Simulation summary

[LDA] a parallel bilayer of HfSe2 on GaSe in AbbA BcA stacking, sites lettered from the bottom, anions in capitals, strained to a common lattice (remark: not checked against measurements): interlayer separation measured between the facing planes of atoms = 2.988 angstrom, ΔV (top vacuum − bottom vacuum) = -93.5 mV, interlayer shear frequency ω_S in the rigid-layer model = 14.9 cm^-1, layer-breathing mode (LBM) frequency for rigid layers = 28.9 cm^-1
[optB86b-vdW] antiparallel HfSe₂ homobilayer with the stacking sequence AbC AcB, in-plane lattice strained +2% along both axes, site letters run upward, cations lowercase and anions uppercase (remark: not checked against measurements; sensitive to the choice of valence shells): interlayer separation measured between the facing planes of atoms = 3.122 angstrom
[rev-vdW-DF2] antiparallel PtSe₂ homobilayer with the stacking sequence AbC AcB, stacking notation starts at the bottom, capitals mark anions (remark: not checked against measurements; sensitive to the choice of valence shells): interlayer separation measured between the facing planes of atoms = 2.807 angstrom
[LDA] H-MoSTe/MoSe₂ van der Waals bilayer (AbA BaB, upper layer ordered S-Mo-Te from the interface), bottom-up stacking notation, uppercase anions, strained into a commensurate 1×1 cell (remark: not checked against measurements): interlayer separation measured between the facing planes of atoms = 2.968 angstrom, ΔV (top vacuum − bottom vacuum) = 1339.1 mV, interlayer shear frequency ω_S in the rigid-layer model = 18.4 cm^-1, layer-breathing mode (LBM) frequency for rigid layers = 33.2 cm^-1
[r2SCAN+rVV10] parallel bilayer of PtS2 on H-MoTe2 in AbA BcA stacking, bottom-up stacking notation, uppercase anions, strained into a commensurate 1×1 cell (remark: not checked against measurements): interlayer separation measured between the facing planes of atoms = 3.153 angstrom, ΔV (top vacuum − bottom vacuum) = -387.8 mV, interlayer shear frequency ω_S in the rigid-layer model = 19.2 cm^-1, layer-breathing mode (LBM) frequency for rigid layers = 26.4 cm^-1, electron transfer between the layers (positive when the upper layer gains electrons) = 12.49 ×10¹² cm⁻²
[r2SCAN+rVV10] WSSe on WSe₂ (bilayer, AbA BcB, Se-W-S bottom to top), bottom-up stacking notation, uppercase anions, strained into a commensurate 1×1 cell (remark: not checked against measurements): interlayer separation measured between the facing planes of atoms = 3.313 angstrom, ΔV (top vacuum − bottom vacuum) = -743.5 mV, interlayer shear frequency ω_S in the rigid-layer model = 13.9 cm^-1, layer-breathing mode (LBM) frequency for rigid layers = 25.1 cm^-1, electron transfer between the layers (positive when the upper layer gains electrons) = 1.12 ×10¹² cm⁻²
[optB86b-vdW] AbA BaC structure of the antiparallel (AP) bilayer with ZrS₂ above H-MoTe₂, bottom-up stacking notation, uppercase anions, strained into a commensurate 1×1 cell (remark: not checked against measurements; rough, as the gap is nearly or fully closed; sensitive to the choice of valence shells): interlayer separation measured between the facing planes of atoms = 3.224 angstrom
[optB86b-vdW] R-type MoS₂ homobilayer with AbA BcB stacking, layers pressed together at 4 GPa, registry given from bottom to top, anions as capital letters (remark: not checked against measurements; sensitive to the choice of valence shells): interlayer separation measured between the facing planes of atoms = 2.708 angstrom
[rev-vdW-DF2] R-type WS₂ homobilayer with AbA BcB stacking, layers pressed together at 1 GPa, registry given from bottom to top, anions as capital letters (remark: not checked against measurements; sensitive to the choice of valence shells): interlayer separation measured between the facing planes of atoms = 2.938 angstrom
[r2SCAN+rVV10] bilayer of α-In2Se3-type Ga2Se3 (fourfold side up) on α-In2Se3-type Ga2Se3 (fourfold side down) in AbBcA BcAaB stacking, stacking notation starts at the bottom, capitals mark anions (remark: not checked against measurements): interlayer separation measured between the facing planes of atoms = 3.190 angstrom, layer-breathing mode (LBM) frequency for rigid layers = 22.2 cm^-1
[optB86b-vdW] R-type MoSe₂ homobilayer with AbA BcB stacking, in-plane lattice strained -1% along both axes, site letters run upward, cations lowercase and anions uppercase (remark: not checked against measurements; sensitive to the choice of valence shells): interlayer separation measured between the facing planes of atoms = 3.188 angstrom
[rev-vdW-DF2] a parallel bilayer of CdBr2 on InSe in AbbA BcA stacking, sites lettered from the bottom, anions in capitals, strained to a common lattice (remark: not checked against measurements; sensitive to the choice of valence shells): interlayer separation measured between the facing planes of atoms = 3.117 angstrom
[optB86b-vdW] antiparallel PtS₂ homobilayer with the stacking sequence AbC AcB, stacking notation starts at the bottom, capitals mark anions (remark: not checked against measurements; sensitive to the choice of valence shells): interlayer separation measured between the facing planes of atoms = 2.807 angstrom
[r2SCAN+rVV10] a parallel bilayer of CdI2-type PbCl2 on InSe in AbbA BcA stacking, sites lettered from the bottom, anions in capitals, strained to a common lattice (remark: not checked against measurements): interlayer separation measured between the facing planes of atoms = 3.025 angstrom, ΔV (top vacuum − bottom vacuum) = 85.9 mV, interlayer shear frequency ω_S in the rigid-layer model = 13.1 cm^-1, layer-breathing mode (LBM) frequency for rigid layers = 24.2 cm^-1, electron transfer between the layers (positive when the upper layer gains electrons) = -1.47 ×10¹² cm⁻²
[optB86b-vdW] AbBcA BaCcB-stacked α-In₂Se₃ bilayer with the fourfold-coordinated sides facing outward, layers pressed together at 8 GPa, registry given from bottom to top, anions as capital letters (remark: not checked against measurements; rough, as the gap is nearly or fully closed; a layer's own planes slip at some shifts, so it may keep its form only by symmetry; the stacking is a saddle in r2SCAN+rVV10 once the layers' own planes may shear; sensitive to the choice of valence shells): interlayer separation measured between the facing planes of atoms = 2.281 angstrom
[r2SCAN+rVV10] bilayer of H-MoSTe (S-Mo-Te from the bottom) on WSe2 in AbA BcB stacking, bottom-up stacking notation, uppercase anions, strained into a commensurate 1×1 cell (remark: not checked against measurements): interlayer separation measured between the facing planes of atoms = 3.104 angstrom, ΔV (top vacuum − bottom vacuum) = 1342.7 mV, interlayer shear frequency ω_S in the rigid-layer model = 16.9 cm^-1, layer-breathing mode (LBM) frequency for rigid layers = 27.9 cm^-1, electron transfer between the layers (positive when the upper layer gains electrons) = 6.11 ×10¹² cm⁻²
[r2SCAN+rVV10] 2L BN (parallel, Ab/Bc), stacking notation starts at the bottom, capitals mark anions: interlayer separation measured between the facing planes of atoms = 3.292 angstrom, ΔV (top vacuum − bottom vacuum) = 115.1 mV, interlayer shear frequency ω_S in the rigid-layer model = 36.3 cm^-1, layer-breathing mode (LBM) frequency for rigid layers = 87.6 cm^-1
[rev-vdW-DF2] antiparallel HfS₂ homobilayer with the stacking sequence AbC AcB, layers pressed together at 2 GPa, registry given from bottom to top, anions as capital letters (remark: not checked against measurements; sensitive to the choice of valence shells): interlayer separation measured between the facing planes of atoms = 2.800 angstrom
[r2SCAN+rVV10] parallel-stacked bilayer SnSe₂ in the AbC BcA configuration, stacking notation starts at the bottom, capitals mark anions: interlayer separation measured between the facing planes of atoms = 3.231 angstrom, interlayer shear frequency ω_S in the rigid-layer model = 12.5 cm^-1, layer-breathing mode (LBM) frequency for rigid layers = 25.3 cm^-1
[optB86b-vdW] vdW bilayer with a WSe₂ lower layer and a MoSSe upper layer (inner Se, central Mo, outer S) stacked AbA BaB, bottom-up stacking notation, uppercase anions, strained into a commensurate 1×1 cell (remark: not checked against measurements; sensitive to the choice of valence shells): interlayer separation measured between the facing planes of atoms = 3.192 angstrom
[optB86b-vdW] antiparallel PtS₂/HfS₂ heterobilayer with AbC AcB stacking (PtS₂ on top), bottom-up stacking notation, uppercase anions, strained into a commensurate 1×1 cell (remark: not checked against measurements; sensitive to the choice of valence shells): interlayer separation measured between the facing planes of atoms = 2.952 angstrom
[rev-vdW-DF2] a parallel bilayer of GaS on H-MoTe2 in AbA BccB stacking, sites lettered from the bottom, anions in capitals, strained to a common lattice (remark: not checked against measurements; sensitive to the choice of valence shells): interlayer separation measured between the facing planes of atoms = 3.277 angstrom
[rev-vdW-DF2] a bilayer of WSSe (Se-W-S from the bottom) on MoSSe (S-Mo-Se from the bottom) in AbA BaB stacking, sites lettered from the bottom, anions in capitals, strained to a common lattice (remark: not checked against measurements; sensitive to the choice of valence shells): interlayer separation measured between the facing planes of atoms = 3.195 angstrom
[optB86b-vdW] parallel-stacked bilayer H-MoTe₂ (AbA BcB), in-plane lattice strained +4% along both axes, site letters run upward, cations lowercase and anions uppercase (remark: not checked against measurements; sensitive to the choice of valence shells): interlayer separation measured between the facing planes of atoms = 3.334 angstrom